Computed values

Within SOGGA, orthorhombic Sr2Ni3RuGe4 (C222) (remark: doubtful: the cell and its end members may not have kept one structure) is found to have an E_mix (ref. SrRu2Ge2 and SrNi2Ge2, both I4/mmm) of -4.846 meV per atom.